ScHfAl4 (space group F-43m, no. 216) / PET-OMAD-S (machine-learned potential) (remark: without LO-TO splitting) / top zone-centre optical mode: 485 cm-1
GeSi7 (space group I-42m, no. 121) / CHGNet 0.3.0 (machine-learned potential) (remark: without LO-TO splitting) / top zone-centre optical mode: 410 cm-1
body-centered tetragonal niobium dioxide (space group I4_1/a, no. 88), (001) plane strained biaxially by +1% / r²SCAN (remark: without LO-TO splitting) / top zone-centre optical mode: 768 cm-1
CaLaGaGe (space group Amm2, no. 38) / HSE (remark: without LO-TO splitting) / top zone-centre optical mode: 200 cm-1
ZnIn2GeO6 (space group P-3m1, no. 164) / SevenNet-l3i5+D3(BJ) (machine-learned potential) (remark: without LO-TO splitting) / top zone-centre optical mode: 635 cm-1
C12H10N2Te2 (space group P1, no. 1) / PET-OMAD-S+D3(BJ) (machine-learned potential) (remark: without LO-TO splitting) / top zone-centre optical mode: 3027 cm-1
cadmium manganite (CdMn2O4) (space group Imma, no. 74) / GGA-PBEsol (remark: without LO-TO splitting) / top zone-centre optical mode: 574 cm-1
Bi2VAsO8 (space group I-4, no. 82) / CHGNet 0.3.0 (machine-learned potential) (remark: without LO-TO splitting) / top zone-centre optical mode: 730 cm-1
Ca7Bi3O2 (space group I4/mmm) / MACE-MPA-0 (machine-learned potential) (remark: without LO-TO splitting) / top zone-centre optical mode: 250 cm-1
VNiCl4I2 (space group C2/m, no. 12) / rVV10 (remark: without LO-TO splitting) / top zone-centre optical mode: 320 cm-1
NbAlCo2 (space group Amm2, no. 38) / PET-OMat-S (machine-learned potential) (remark: without LO-TO splitting) / top zone-centre optical mode: 443 cm-1
CaPdSe2O6 (space group C2/c, no. 15) / SevenNet-l3i5 (machine-learned potential) (remark: without LO-TO splitting) / top zone-centre optical mode: 812 cm-1
LiInGeSe4 (space group I-4, no. 82) / WC (remark: without LO-TO splitting) / top zone-centre optical mode: 332 cm-1
Zn2CdSe3 (space group Cmc2_1, no. 36) / SevenNet-0+D3(BJ) (machine-learned potential) (remark: without LO-TO splitting) / top zone-centre optical mode: 208 cm-1
Hf4NiAs (space group P4/mcc) / SevenNet-0 (machine-learned potential) (remark: without LO-TO splitting) / top zone-centre optical mode: 288 cm-1
CsSbH (space group C2/m, no. 12) / GGA-PBEsol (remark: without LO-TO splitting) / top zone-centre optical mode: 1712 cm-1